First-principles data

Q: What does HSE06 on r2SCAN geometries give for an O atom (bonded to 1 Ga and 2 Zn; 3.06 Å from the defect) at interstitial H (charge -1; as H on metal; nearest metals Ga at 1.6 Å, Zn at 3.1 Å, Zn at 3.2 Å, Ga at 3.2 Å and Zn at 3.3 Å) in amorphous InGaZnO4 of low density (5.24 g/cm³) (remark: such values missed their lab check; a learned potential made the glass; usually not the lowest form at this charge)?
A: The ¹⁷O C_Q is 5.85 MHz.